Computed values

Formula & System & Theory & Remark & min. N-Al bond distance [Å] & max. N-Al bond distance [Å] & Nitrogen–silicon bond distance to the adsorbate [Å] \\
\hline
clean AlN(10$\bar{1}$0) surface & surface N atom (bonded to 3 Al, and to Si of the adsorbate; 0.1 Å above the adsorbate-free surface's top heavy atom) beside reacted SiH3(NiPr2) (split into C6H16NSi (on Al and N) and H (on Al)), coverage 1.08 per nm² & r2SCAN+rVV10 & other products may be lower & 1.93 & 1.98 & 1.72 \\